Calculated properties

AlGaPAs [Pmm2], 3/3 superlattice
functional: PBEsol
atomic volume: 22 Å³/atom

HgGeSe2, 2D slab
functional: r2SCAN
remark: doubtful: it includes the strain energy of another functional's geometry
heat of formation: 0.0 eV/atom